First-principles data

formula & system & functional & remark & E⁰ vs. standard hydrogen electrode [V] \\
\hline
aqueous half-reaction [CuF3(H2O)3] + e⁻ ⇌ [CuF3(H2O)]⁻ + 2 H2O & - & PBE0-D3(BJ)/SMD//B3LYP-D4 with no outer waters and a literature proton hydration energy & the same calculation in ωB97M-V/SMD missed its lab check; the method's mean absolute error on like measurements is 0.38 V & 2.39 \\
aqueous redox pair [Cu(C7H6N2)(H2O)5]²⁺ / [Cu(C7H6N2)(H2O)2]⁺ + 3 H2O & ligand, in any protonation state: benzimidazole & r2SCAN-D4/SMD//B3LYP-D4 with 12 explicit outer waters & the method's mean absolute error on like measurements is 0.30 V & 0.11 \\
aqueous half-reaction [VO2F(OH)]⁻ + H2O + e⁻ ⇌ [VOF(OH)3]²⁻ & - & PBE0-D3(BJ)/SMD//B3LYP-D4 with no outer waters and a literature proton hydration energy & the same calculation in ωB97M-V/SMD missed its lab check; the method's mean absolute error on like measurements is 0.38 V & -0.58 \\
aqueous redox couple [TeO2(OH)4]²⁻/[TeO3]²⁻, written as [TeO2(OH)4]²⁻ + 2 H⁺ + 2 e⁻ ⇌ [TeO3]²⁻ + 3 H2O & - & ωB97M-V/SMD//B3LYP-D4 with 12 explicit outer waters & the method's mean absolute error on like measurements is 0.19 V & 0.94 \\
aqueous half-reaction [Ru(NH3)2(H2O)4]⁴⁺ + e⁻ ⇌ [Ru(NH3)2(H2O)4]³⁺ & - & r2SCAN-D4/SMD//B3LYP-D4 with 12 explicit outer waters & the method's mean absolute error on like measurements is 0.30 V & 1.35 \\
proton-coupled electron transfer [TiOF(H2O)4]⁺ + e⁻ + H⁺ → [TiF(OH)(H2O)4]⁺ in water & - & ωB97M-V/C-PCM//B3LYP-D4 with no outer waters & the same calculation in ωB97M-V/SMD missed its lab check & 0.28 \\
aqueous half-reaction [GeCl(OH)3] + 2 e⁻ ⇌ [GeOCl(OH)]²⁻ + H2O & - & ωB97M-V/SMD//B3LYP-D4 with no outer waters and a literature proton hydration energy & this method missed its lab check; the method's mean absolute error on like measurements is 0.49 V & -0.93 \\
aqueous redox pair [Cu(NH2OH)3(H2O)3]²⁺ / [Cu(NH2OH)3]⁺ + 3 H2O & ligand, in any protonation state: hydroxylamine & LC-ωPBE-D3(BJ)/SMD//B3LYP-D4 with no outer waters and a literature proton hydration energy & the same calculation in ωB97M-V/SMD missed its lab check; the method's mean absolute error on like measurements is 0.44 V & 0.69 \\
half-reaction [WO2F(OH)(H2O)2](aq) + H⁺(aq) + e⁻ ⇌ [WOF(OH)2(H2O)2](aq) & - & PBE0-D3(BJ)/SMD//B3LYP-D4 with no outer waters & the same calculation in ωB97M-V/SMD missed its lab check; the method's mean absolute error on like measurements is 0.38 V & -0.55 \\
the aqueous half-reaction [VOCl2(H2O)3] + e⁻ ⇌ [VCl2(OH)2(H2O)2]⁻ & - & PBE0-D3(BJ)/SMD//B3LYP-D4 with no outer waters and a literature proton hydration energy & the same calculation in ωB97M-V/SMD missed its lab check; the method's mean absolute error on like measurements is 0.38 V & -0.04 \\
aqueous [WO2F(OH)2(H2O)]⁻/[WOF(OH)4]²⁻ couple & - & ωB97M-V/SMD//B3LYP-D4 with 12 explicit outer waters & the method's mean absolute error on like measurements is 0.19 V & -0.97 \\
aqueous [VO2F3]²⁻/[VOF3(OH)]²⁻ couple with H⁺ uptake & - & ωB97M-V/SMD//B3LYP-D4 with 12 explicit outer waters & the method's mean absolute error on like measurements is 0.19 V & 1.01 \\